| Crystal | System | Method | Remark | Result |
|---|---|---|---|---|
| amorphous In-Ga-Zn oxide (In:Ga:Zn = 1:1:2) | Ga atom (neighbours O at 1.85, 1.88 and 1.90 Å; nearest metal Ga at 3.14 Å; 1.73 Å from the defect) with the most spin in its sphere at an O vacancy (charge +1; the missing O was bonded to 2 Ga and 1 Zn; nearest metals Ga at 1.7 Å, Ga at 2.2 Å, Ga at 3.1 Å, Zn at 3.3 Å and Zn at 3.4 Å) | HSE06 on r2SCAN geometries | not checked against measurements; a learned potential made the glass; this method's Ga and In couplings were 30 to 70% too small in two measured radicals; the isotropic part lacks core polarization; this form is never the stable one in HSE06 | Fermi contact term of the ⁶⁹Ga nucleus 1529 MHz; ⁶⁹Ga principal hyperfine coupling (smallest in magnitude) 1475 MHz; ⁶⁹Ga HFC tensor principal value of intermediate magnitude 1477 MHz; principal ⁶⁹Ga hyperfine coupling constant of largest magnitude 1635 MHz |
| amorphous Ga-Zn oxide (Ga:Zn = 1:5) | Ga atom (neighbours O at 1.80, 1.82, 1.83 and 1.93 Å; nearest metal Zn at 3.00 Å; 4.48 Å from the defect) at an O vacancy (charge +1; the missing O was bonded to 5 Zn; nearest metals Zn at 2.2 Å, Zn at 2.2 Å, Zn at 2.3 Å, Zn at 2.4 Å and Zn at 2.7 Å) | LAK on r2SCAN geometries | not checked against measurements; a learned potential made the glass; it may ionize in a larger cell; the isotropic part lacks core polarization; this form is never the stable one in HSE06 | Fermi contact term of the ⁶⁹Ga nucleus 45.2 MHz; ⁶⁹Ga principal hyperfine coupling (smallest in magnitude) 42.0 MHz; ⁶⁹Ga HFC tensor principal value of intermediate magnitude 42.3 MHz; principal ⁶⁹Ga hyperfine coupling constant of largest magnitude 51.4 MHz |
| amorphous InGaZnO4 generated with a cooling rate of 270 K/ps | Ga atom (neighbours O at 1.80, 1.81 and 1.90 Å; nearest metal Ga at 2.83 Å; 1.53 Å from the defect) with the most spin in its sphere at an O vacancy (charge +1; the missing O was bonded to 1 In and 2 Ga; nearest metals Ga at 1.5 Å, Ga at 1.7 Å, In at 2.4 Å, In at 3.4 Å and In at 3.7 Å) | HSE06 on r2SCAN geometries | not checked against measurements; a learned potential made the glass; this method's Ga and In couplings were 30 to 70% too small in two measured radicals; the isotropic part lacks core polarization; this form is never the stable one in HSE06 | Fermi contact term of the ⁶⁹Ga nucleus 1282 MHz; ⁶⁹Ga principal hyperfine coupling (smallest in magnitude) 1220 MHz; ⁶⁹Ga HFC tensor principal value of intermediate magnitude 1225 MHz; principal ⁶⁹Ga hyperfine coupling constant of largest magnitude 1402 MHz |
| a-GaZnO (Ga:Zn = 2:1) | Ga atom (neighbours O at 1.83, 1.83, 1.84 and 1.88 Å; nearest metal Zn at 2.84 Å; 1.45 Å from the defect) at an O vacancy (charge +1; the missing O was bonded to 3 Ga; nearest metals Ga at 1.5 Å, Ga at 2.2 Å, Ga at 2.6 Å, Zn at 3.3 Å and Ga at 3.3 Å) | HSE06 on r2SCAN geometries | not checked against measurements; a learned potential made the glass; this method's Ga and In couplings were 30 to 70% too small in two measured radicals; the isotropic part lacks core polarization; this form is never the stable one in HSE06 | Fermi contact term of the ⁶⁹Ga nucleus 43.1 MHz; ⁶⁹Ga principal hyperfine coupling (smallest in magnitude) 39.0 MHz; ⁶⁹Ga HFC tensor principal value of intermediate magnitude 39.5 MHz; principal ⁶⁹Ga hyperfine coupling constant of largest magnitude 50.9 MHz |
| glassy Ga2O3 | Ga atom (neighbours O at 1.82, 1.86, 1.86 and 1.87 Å; nearest metal Ga at 3.11 Å; 4.95 Å from the defect) at an O vacancy holding one H (charge 0; as H on metal; the missing O was bonded to 3 Ga; nearest metals Ga at 1.1 Å, Ga at 1.8 Å, Ga at 3.0 Å, Ga at 3.5 Å and Ga at 3.7 Å) | r2SCAN meta-GGA | not checked against measurements; a learned potential made the glass; this method's Ga and In couplings were 30 to 70% too small in two measured radicals; the isotropic part lacks core polarization; this form is never the stable one in HSE06 | Fermi contact term of the ⁶⁹Ga nucleus 13.3 MHz; ⁶⁹Ga principal hyperfine coupling (smallest in magnitude) 12.7 MHz; ⁶⁹Ga HFC tensor principal value of intermediate magnitude 12.8 MHz; principal ⁶⁹Ga hyperfine coupling constant of largest magnitude 14.4 MHz |
| amorphous In-Ga-Zn oxide (In:Ga:Zn = 1:4:1) | Ga atom (neighbours O at 1.89, 1.93, 1.98 and 2.18 Å; nearest metal Ga at 2.68 Å; 5.16 Å from the defect) with the most spin in its sphere at an O vacancy holding one H (charge 0; as H on metal; the missing O was bonded to 2 Ga; nearest metals Ga at 1.8 Å, Ga at 2.5 Å, Zn at 2.7 Å, Ga at 2.8 Å and Zn at 3.0 Å) | LAK on r2SCAN geometries | not checked against measurements; a learned potential made the glass; the isotropic part lacks core polarization; this form is never the stable one in HSE06 | Fermi contact term of the ⁶⁹Ga nucleus 2848 MHz; ⁶⁹Ga principal hyperfine coupling (smallest in magnitude) 2783 MHz; ⁶⁹Ga HFC tensor principal value of intermediate magnitude 2788 MHz; principal ⁶⁹Ga hyperfine coupling constant of largest magnitude 2972 MHz |
| a-InGaO (In:Ga = 1:1) | Ga atom (neighbours O at 1.82, 1.83 and 1.85 Å; H at 1.61 Å; nearest metal Ga at 3.18 Å; 1.61 Å from the defect) at an O vacancy holding one H (charge 0; as H on metal; the missing O was bonded to 3 Ga; nearest metals Ga at 1.8 Å, In at 2.0 Å, Ga at 2.7 Å, Ga at 3.3 Å and Ga at 3.4 Å) | HSE06 on r2SCAN geometries | not checked against measurements; a learned potential made the glass; this method's Ga and In couplings were 30 to 70% too small in two measured radicals; the isotropic part lacks core polarization; this form is never the stable one in HSE06 | Fermi contact term of the ⁶⁹Ga nucleus 33.2 MHz; ⁶⁹Ga principal hyperfine coupling (smallest in magnitude) 30.1 MHz; ⁶⁹Ga HFC tensor principal value of intermediate magnitude 30.6 MHz; principal ⁶⁹Ga hyperfine coupling constant of largest magnitude 38.8 MHz |
| amorphous In-Ga-Zn oxide (In:Ga:Zn = 10:1:1) | Ga atom (neighbours O at 1.81, 1.85 and 1.91 Å; nearest metal In at 3.09 Å; 2.0 Å from the defect) with the most spin in its sphere at an O vacancy (charge +1; the missing O was bonded to 2 In and 1 Ga; nearest metals Ga at 2.0 Å, In at 2.3 Å, In at 2.7 Å, Zn at 3.6 Å and Ga at 3.8 Å) | LAK on r2SCAN geometries | not checked against measurements; a learned potential made the glass; the isotropic part lacks core polarization; this form is never the stable one in HSE06 | Fermi contact term of the ⁶⁹Ga nucleus 1780 MHz; ⁶⁹Ga principal hyperfine coupling (smallest in magnitude) 1714 MHz; ⁶⁹Ga HFC tensor principal value of intermediate magnitude 1716 MHz; principal ⁶⁹Ga hyperfine coupling constant of largest magnitude 1908 MHz |
| a-GaZnO (Ga:Zn = 1:2) | Ga atom (neighbours O at 1.85, 1.86 and 1.90 Å; nearest metal Zn at 2.85 Å; 3.9 Å from the defect) with the most spin in its sphere at an O vacancy holding one H (charge 0; as H on metal; the missing O was bonded to 4 Zn; nearest metals Zn at 1.7 Å, Zn at 2.0 Å, Zn at 2.3 Å, Zn at 2.7 Å and Zn at 3.2 Å) | HSE06 on r2SCAN geometries | not checked against measurements; a learned potential made the glass; it may ionize in a larger cell; this method's Ga and In couplings were 30 to 70% too small in two measured radicals; the isotropic part lacks core polarization; this form is never the stable one in HSE06 | Fermi contact term of the ⁶⁹Ga nucleus 2874 MHz; ⁶⁹Ga principal hyperfine coupling (smallest in magnitude) 2795 MHz; ⁶⁹Ga HFC tensor principal value of intermediate magnitude 2796 MHz; principal ⁶⁹Ga hyperfine coupling constant of largest magnitude 3030 MHz |
| a-InGaO (In:Ga = 3:1) | Ga atom (neighbours O at 1.83, 1.89, 1.89 and 2.06 Å; nearest metal In at 2.96 Å; 1.69 Å from the defect) at an O vacancy (charge +1; the missing O was bonded to 3 In and 1 Ga; nearest metals Ga at 1.7 Å, In at 1.9 Å, In at 2.4 Å, In at 3.2 Å and Ga at 3.4 Å) | LAK on r2SCAN geometries | not checked against measurements; a learned potential made the glass; it may ionize in a larger cell; the isotropic part lacks core polarization; this form is never the stable one in HSE06 | Fermi contact term of the ⁶⁹Ga nucleus 826 MHz; ⁶⁹Ga principal hyperfine coupling (smallest in magnitude) 788 MHz; ⁶⁹Ga HFC tensor principal value of intermediate magnitude 790 MHz; principal ⁶⁹Ga hyperfine coupling constant of largest magnitude 898 MHz |
| a-InGaO (In:Ga = 1:5) | Ga atom (neighbours O at 1.93, 1.94, 1.97, 1.97 and 1.98 Å; nearest metal Ga at 2.84 Å; 2.22 Å from the defect) at interstitial H (charge 0; as unbonded H; nearest metals Ga at 2.2 Å, Ga at 2.9 Å, Ga at 3.0 Å, Ga at 3.1 Å and Ga at 3.1 Å) | r2SCAN meta-GGA | a learned potential made the glass; this method's Ga and In couplings were 30 to 70% too small in two measured radicals; the isotropic part lacks core polarization; this form is never the stable one in HSE06 | Fermi contact term of the ⁶⁹Ga nucleus -116 MHz; ⁶⁹Ga principal hyperfine coupling (smallest in magnitude) -100 MHz; ⁶⁹Ga HFC tensor principal value of intermediate magnitude -123 MHz; principal ⁶⁹Ga hyperfine coupling constant of largest magnitude -125 MHz |
| amorphous Ga-Zn oxide (Ga:Zn = 5:1) | Ga atom (neighbours O at 1.85, 1.88, 1.90 and 2.28 Å; nearest metal Ga at 2.91 Å; 4.4 Å from the defect) with the most spin in its sphere at an O vacancy holding one H (charge 0; as H on metal; the missing O was bonded to 3 Ga; nearest metals Ga at 1.8 Å, Ga at 1.9 Å, Ga at 2.3 Å, Ga at 2.9 Å and Ga at 3.3 Å) | r2SCAN meta-GGA | not checked against measurements; a learned potential made the glass; this method's Ga and In couplings were 30 to 70% too small in two measured radicals; the isotropic part lacks core polarization; this form is never the stable one in HSE06 | Fermi contact term of the ⁶⁹Ga nucleus 1632 MHz; ⁶⁹Ga principal hyperfine coupling (smallest in magnitude) 1569 MHz; ⁶⁹Ga HFC tensor principal value of intermediate magnitude 1571 MHz; principal ⁶⁹Ga hyperfine coupling constant of largest magnitude 1756 MHz |
| In-Ga-Zn oxide (amorphous, 1:3:2 metal atomic ratio) | Ga atom (neighbours O at 1.77, 1.79 and 1.82 Å; nearest metal Ga at 3.04 Å; 2.17 Å from the defect) at an O vacancy (charge +1; the missing O was bonded to 2 Ga and 1 Zn; nearest metals Ga at 1.9 Å, Zn at 2.0 Å, Ga at 2.2 Å, Ga at 3.7 Å and Zn at 3.9 Å) | r2SCAN meta-GGA | not checked against measurements; a learned potential made the glass; this method's Ga and In couplings were 30 to 70% too small in two measured radicals; the isotropic part lacks core polarization; this form is never the stable one in HSE06 | Fermi contact term of the ⁶⁹Ga nucleus 110 MHz; ⁶⁹Ga principal hyperfine coupling (smallest in magnitude) 95.0 MHz; ⁶⁹Ga HFC tensor principal value of intermediate magnitude 98.0 MHz; principal ⁶⁹Ga hyperfine coupling constant of largest magnitude 136 MHz |
| a-GaZnO (Ga:Zn = 1:1) | metal with the most spin at an O vacancy (charge +1) | HSE06 on r2SCAN geometries | not checked against measurements; a learned potential made the glass; this method's Ga and In couplings were 30 to 70% too small in two measured radicals; the isotropic part lacks core polarization; such forms are almost never the stable ones; some sites may ionize in a larger cell; some sites aren't minima in HSE06 | isotropic ⁶⁹Ga hyperfine coupling (mean over 27 sites where that is Ga) 2116 MHz; isotropic ⁶⁹Ga hyperfine coupling (lowest of 27 sites where that is Ga) 836 MHz; isotropic ⁶⁹Ga hyperfine coupling (highest of 27 sites where that is Ga) 4338 MHz; scatter (1σ) of the isotropic ⁶⁹Ga hyperfine coupling (over 27 sites where that is Ga) 922 MHz |
| a-InGaO (In:Ga = 1:2) | Ga atom (neighbours O at 1.87, 1.90, 1.93, 1.98 and 2.02 Å; nearest metal Ga at 2.86 Å; 4.14 Å from the defect) at an O vacancy (charge +1; the missing O was bonded to 2 Ga; nearest metals Ga at 1.7 Å, Ga at 1.9 Å, Ga at 2.6 Å, In at 3.3 Å and In at 3.6 Å) | r2SCAN meta-GGA | not checked against measurements; a learned potential made the glass; this method's Ga and In couplings were 30 to 70% too small in two measured radicals; the isotropic part lacks core polarization; this form is never the stable one in HSE06 | Fermi contact term of the ⁶⁹Ga nucleus 37.6 MHz; ⁶⁹Ga principal hyperfine coupling (smallest in magnitude) 35.1 MHz; ⁶⁹Ga HFC tensor principal value of intermediate magnitude 35.4 MHz; principal ⁶⁹Ga hyperfine coupling constant of largest magnitude 42.4 MHz |
| In-Ga-Zn oxide (amorphous, 1:3:6 metal atomic ratio) | Ga atom (neighbours O at 1.85, 1.85 and 1.88 Å; nearest metal Zn at 2.79 Å; 1.74 Å from the defect) with the most spin in its sphere at an O vacancy (charge +1; the missing O was bonded to 1 Ga and 2 Zn; nearest metals Zn at 1.7 Å, Ga at 1.7 Å, Zn at 2.3 Å, Zn at 2.6 Å and Ga at 3.3 Å) | LAK on r2SCAN geometries | not checked against measurements; a learned potential made the glass; the isotropic part lacks core polarization; this form is never the stable one in HSE06 | Fermi contact term of the ⁶⁹Ga nucleus 1528 MHz; ⁶⁹Ga principal hyperfine coupling (smallest in magnitude) 1458 MHz; ⁶⁹Ga HFC tensor principal value of intermediate magnitude 1460 MHz; principal ⁶⁹Ga hyperfine coupling constant of largest magnitude 1668 MHz |
| In-Ga-Zn oxide (amorphous, 3:1:1 metal atomic ratio) | Ga atom (neighbours O at 1.83, 1.83 and 1.92 Å; nearest metal In at 3.05 Å; 1.63 Å from the defect) with the most spin in its sphere at an O vacancy (charge +1; the missing O was bonded to 2 In, 1 Ga and 1 Zn; nearest metals Ga at 1.6 Å, In at 2.2 Å, In at 2.3 Å, Zn at 2.6 Å and Ga at 3.2 Å) | HSE06 on r2SCAN geometries | not checked against measurements; a learned potential made the glass; the structure isn't a minimum in HSE06; it may ionize in a larger cell; this method's Ga and In couplings were 30 to 70% too small in two measured radicals; the isotropic part lacks core polarization; this form is never the stable one in HSE06 | Fermi contact term of the ⁶⁹Ga nucleus 2222 MHz; ⁶⁹Ga principal hyperfine coupling (smallest in magnitude) 2155 MHz; ⁶⁹Ga HFC tensor principal value of intermediate magnitude 2158 MHz; principal ⁶⁹Ga hyperfine coupling constant of largest magnitude 2351 MHz |
| In-Ga-Zn oxide (amorphous, 1:1:4 metal atomic ratio) | Ga atom (neighbours O at 1.81, 1.83 and 1.85 Å; nearest metal Zn at 2.80 Å; 1.88 Å from the defect) with the most spin in its sphere at an O vacancy (charge +1; the missing O was bonded to 1 Ga and 2 Zn; nearest metals Zn at 1.8 Å, Ga at 1.9 Å, Zn at 2.3 Å, Zn at 3.5 Å and Zn at 3.6 Å) | HSE06 on r2SCAN geometries | not checked against measurements; a learned potential made the glass; this method's Ga and In couplings were 30 to 70% too small in two measured radicals; the isotropic part lacks core polarization; this form is never the stable one in HSE06 | Fermi contact term of the ⁶⁹Ga nucleus 997 MHz; ⁶⁹Ga principal hyperfine coupling (smallest in magnitude) 936 MHz; ⁶⁹Ga HFC tensor principal value of intermediate magnitude 938 MHz; principal ⁶⁹Ga hyperfine coupling constant of largest magnitude 1117 MHz |
| In-Ga-Zn oxide (amorphous, 1:2:1 metal atomic ratio) | Ga atom (neighbours O at 1.93, 1.94, 1.99 and 2.09 Å; nearest metal Zn at 2.90 Å; 1.97 Å from the defect) with the most spin in its sphere at an O vacancy (charge +1; the missing O was bonded to 1 In, 1 Ga and 1 Zn; nearest metals Ga at 2.0 Å, Zn at 2.0 Å, In at 2.9 Å, Ga at 3.1 Å and Ga at 3.2 Å) | HSE06 on r2SCAN geometries | not checked against measurements; a learned potential made the glass; this method's Ga and In couplings were 30 to 70% too small in two measured radicals; the isotropic part lacks core polarization; this form is never the stable one in HSE06 | Fermi contact term of the ⁶⁹Ga nucleus 1868 MHz; ⁶⁹Ga principal hyperfine coupling (smallest in magnitude) 1799 MHz; ⁶⁹Ga HFC tensor principal value of intermediate magnitude 1800 MHz; principal ⁶⁹Ga hyperfine coupling constant of largest magnitude 2004 MHz |